Simulation summary

Calculations on La3AgO6 (P2/m) with r2SCAN meta-GGA yield a ⟨dNN⟩ (Ag site, 4-fold coordination) of 2.005 angstrom.
Calculations on MgAg2SiS2TeSe (Cc) with r2SCAN meta-GGA yield a ⟨dNN⟩ (Ag site, 4-fold coordination) of 2.665 angstrom.